Simulation summary

stishovite (SiO2) [P42/mnm] was studied in DFT (PBE) (remark: doubtful: it includes the strain energy of another functional's geometry), where its energy relative to the I-4m2 structure equals 92.15 meV/atom.
zinc blende Si0.5Ge0.5 was studied in PET-OMAD-S (machine-learned potential), where its energy relative to the I-4m2 structure equals -205.5 meV/atom.